Computed values

Y2Pt2Ga in Immm / r2SCAN meta-GGA / calculated band gap: 0.00 eV
C32H24N2O8Rh2 in C2/m / HSE06 hybrid DFT / calculated band gap: 2.88 eV
NaNb$_{10}$O$_{18}$ in P2$_{1}$/c, no. 14 / HSE06 hybrid DFT / calculated band gap: 0.91 eV
Sr2Pd2Ga3 in C2/m / r2SCAN meta-GGA / calculated band gap: 0.00 eV
K$_{4}$Ta$_{2}$O$_{7}$ in C2/m, no. 12 / HSE06 hybrid DFT / calculated band gap: 5.33 eV
FeV$_{2}$O$_{6}$ in P$\bar{1}$, no. 2 / r²SCAN+U / calculated band gap: 1.01 eV
La2O2(O2) in C2/m / HSE06 hybrid DFT / calculated band gap: 5.28 eV
Eu$_{6}$UO$_{12}$ in R$\bar{3}$, no. 148 / HSE06 hybrid DFT / calculated band gap: 3.20 eV